DFT results

We ran r2SCAN+rVV10 on a film of RuAl(110) on Li2O(111) (antifluorite structure) and found that its interfacial separation is 2.49 Å. We ran r2SCAN+rVV10 with HSE06 band edges on a film of Te(10-10) on Ba3Nb2O8(01-15) and found that its Ev(Te) - Ev(Ba3Nb2O8) is 2.74 eV and its Ec(Te) - Ec(Ba3Nb2O8) is -3.04 eV.